First-principles data

Q: What does GGA-PBEsol give for a (100) film of K2NaNbSe4 (about 12 Å thick (on the ordered crystal's own axes))?
A: The ionization energy is 5.6 eV.

Task: estimate the r2SCAN meta-GGA result for the AlLiSe2 (110) surface in I-42d (4.1 Å film).
Answer: ionization energy 6.5 eV

Q: What does rVV10 give for a 2D sheet of SnHf2S5Se in Cm (1 layer) (remark: doubtful)?
A: The ionization energy is 6.4 eV.

Q: What does r2SCAN meta-GGA give for a sheet of CoAsO4 in C2/m (2 layers)?
A: The ionization energy is 7.8 eV.

Task: estimate the HSE06 hybrid DFT result for the (100) surface of Rb2CrCl4 in I4/mmm (9.9 Å film).
Answer: ionization energy 3.6 eV

Task: estimate the PBEsol+D3(BJ) result for the KP (100) surface in P212121 (12.0 Å film).
Answer: ionization energy 2.4 eV

Q: What does r2SCAN meta-GGA give for the ordered CdSe0.5Te0.5 (100) surface in P4/nmm (8.3 Å film)?
A: The ionization energy is 5.1 eV.

Q: What does GGA-PBEsol give for a 2D sheet of ordered Hf0.6Zr0.4Se2?
A: The ionization energy is 5.5 eV.